First-principles data

DFT (PBEsol) predicts that a sheet of Zn2PBr (+1.5% uniaxial strain along a shortest lattice vector, other dimensions held) (remark: doubtful) has a CBM depth below vacuum of 4.1 eV. r2SCAN meta-GGA predicts that a 2D form of WMoS4 (uniaxial strain εyy = +1.5%, y in-plane and ⊥ shortest lattice vector) has a CBM depth below vacuum of 4.3 eV. rSCAN gives a 2D form of PbI2 a CBM depth below vacuum of 3.9 eV. DFT (PBEsol) predicts that a sheet of CdGeBr6 has a CBM depth below vacuum of 5.4 eV. LAK gives a 2D form of MoS2 (under an in-plane biaxial strain of +1%) a CBM depth below vacuum of 4.7 eV. DFT (PBEsol) gives a 2D form of InS (uniaxial strain εyy = -1.5%, y in-plane and ⊥ shortest lattice vector) a CBM depth below vacuum of 4.4 eV. DFT (PBEsol) gives a 2D form of AgSbBr4 a CBM depth below vacuum of 4.6 eV. HSE06@PBE gives a 2D form of ZnGeBr5Cl (remark: doubtful) a CBM depth below vacuum of 5.1 eV. DFT (PBE) predicts that a 2D form of GeSe (under an in-plane biaxial strain of +3%) has a CBM depth below vacuum of 3.9 eV. DFT (PBEsol) predicts that a 2D form of BiSbTe3 (under an in-plane biaxial strain of +3%) has a CBM depth below vacuum of 4.8 eV. DFT (PBE) gives a 2D form of Ge2SSe (under an in-plane biaxial strain of -1%) a CBM depth below vacuum of 3.3 eV. HSE06@PBE predicts that a 2D form of WMo3SSe7 (under an in-plane biaxial strain of -1%) (remark: doubtful) has a CBM depth below vacuum of 3.5 eV. DFT (PBEsol) gives a 2D form of PbBi2Se4 (in-plane uniaxial ε = +3%, ⊥ shortest lattice translation, other dimensions kept constant) a CBM depth below vacuum of 5.3 eV. DFT (PBEsol) gives a 2D form of LiBiCl4 (under an in-plane biaxial strain of +1.5%) a CBM depth below vacuum of 4.8 eV. DFT (PBEsol) gives a sheet of YSnSbS4 (on the lattice of ScSnSbS4) (remark: doubtful) a CBM depth below vacuum of 4.3 eV. DFT (PBE) gives a 2D form of GeSb2Se4 (uniaxial strain εyy = -2%, y in-plane and ⊥ shortest lattice vector) (remark: doubtful) a CBM depth below vacuum of 4.6 eV. HSE06@PBE predicts that a 2D form of MoSeTe (uniaxial strain εyy = +1.2%, y in-plane and ⊥ shortest lattice vector) has a CBM depth below vacuum of 3.6 eV. r2SCAN meta-GGA predicts that a 2D form of InSe (uniaxial strain εyy = -0.8%, y in-plane and ⊥ shortest lattice vector) has a CBM depth below vacuum of 4.4 eV. PBE+D3(BJ) predicts that a sheet of Sb2Te3 has a CBM depth below vacuum of 4.1 eV. RPBE predicts that a 2D form of WSSe (remark: doubtful) has a CBM depth below vacuum of 4.2 eV. HSE06@PBE predicts that a sheet of La2GeBr2 (+1.6% biaxial strain in its plane) has a CBM depth below vacuum of 3.9 eV. r2SCAN+rVV10 predicts that a 2D form of MoWTe4 has a CBM depth below vacuum of 3.7 eV. DFT (PBE) gives a 2D form of BSb a CBM depth below vacuum of 4.2 eV. DFT (PBEsol) gives a sheet of ZrTiSnSe6 a CBM depth below vacuum of 5.4 eV. PW91 gives a 2D form of Ge2MoCrTe6 (in-plane uniaxial ε = +2%, ⊥ shortest lattice translation, other dimensions kept constant) a CBM depth below vacuum of 4.8 eV. MS2 gives a 2D form of ZrSSe a CBM depth below vacuum of 5.2 eV. r2SCAN+D3(BJ) predicts that a 2D form of Sb2SSeTe (under an in-plane biaxial strain of +4.5%) (remark: doubtful) has a CBM depth below vacuum of 4.7 eV. DFT (PBE) gives a 2D form of GeSb2SeTe3 (uniaxial strain εxx = -0.5%, x ∥ shortest lattice vector) (remark: doubtful) a CBM depth below vacuum of 4.6 eV. optB88-vdW gives a 2D form of CaH4CdO4 a CBM depth below vacuum of 1.8 eV. DFT (PBEsol) predicts that a 2D form of ZrSeTe (remark: doubtful) has a CBM depth below vacuum of 5.2 eV. DFT (PBEsol) gives a 2D form of Al6Se5S (under an in-plane biaxial strain of +0.5%) a CBM depth below vacuum of 4.0 eV. HSE06 hybrid DFT predicts that a 2D form of MoS3 has a CBM depth below vacuum of 5.6 eV.